Computed values

monoclinic Ag3 Ga1 In2 O6 in C2/m, #12 / DFT (PBEsol) (remark: doubtful) / hole effective mass (harmonic mean over directions): 0.764 m0
trigonal Cd6 S4 Se1 Te1 in P3m1, #156 / r2SCAN+D4 (remark: doubtful: the gap is so narrow that the bands may be inverted) / hole effective mass (harmonic mean over directions): 0.283 m0
trigonal Bi1 Br6 Cs1 Zn1 in P312, #149 / DFT (PBEsol) (remark: doubtful: two programs disagree under PBEsol) / hole effective mass (harmonic mean over directions): 5.806 m0
rhombohedral Be1 Bi1 O3 in R3, #146 / MS0 / hole effective mass (harmonic mean over directions): 2.054 m0
tetragonal Al2 As1 Ga1 P2 in I4̄m2, #119 / DFT (PBEsol) / hole effective mass (harmonic mean over directions): 0.257 m0 / Hill shear modulus: 45.54 GPa / Young's modulus (Voigt–Reuss–Hill average): 115.0 GPa / elastic stiffness coefficient c11: 150.7 GPa / elastic stiffness coefficient c12: 31.73 GPa
RbK2TeH in P4/mmm / mBJ / hole effective mass (harmonic mean over directions): 1.213 m0
monoclinic Cd1 Cu2 O4 Si1 in C2/m, #12 / vdW-DF (remark: doubtful) / hole effective mass (harmonic mean over directions): 2.232 m0
orthorhombic As2 Ba1 Cd1 Sr1 in Cmc2₁, #36 / TASK / hole effective mass (harmonic mean over directions): 0.356 m0